Computed values

We ran PBEsol on a MgCd2Hg2Te5(11-20) slab [R3m, No. 160] (slab thickness = 6.9 Å) and found that its surface formation energy is 0.27 J m-2.
We ran HSE06 on a Sc7Rh2Se2(010) slab [Imm2, No. 44] (slab thickness = 14.0 Å) (remark: doubtful: it includes the strain energy of another functional's geometry) and found that its surface formation energy is 1.83 J m-2.
When a Nb4ZnSi(101) slab [P4/mcc, No. 124] (slab thickness = 5.9 Å) is calculated with PBEsol, the surface formation energy is 2.55 J m-2.
When a Sc3RhGa2(110) slab [P4/mmm, No. 123] (slab thickness = 4.6 Å) is calculated with HSE06 (remark: doubtful: it includes the strain energy of another functional's geometry), the surface formation energy is 1.41 J m-2.